Simulation summary

Compound	Symmetry	System	Theory	Calculated band gap [eV]
Pb2SnNbO6	No. 123	-	DFT-PBEsol	0.00
Pb3ZrTiSnO9	No. 8	-0.5% equibiaxial strain in (010)	hybrid DFT (HSE06)	3.68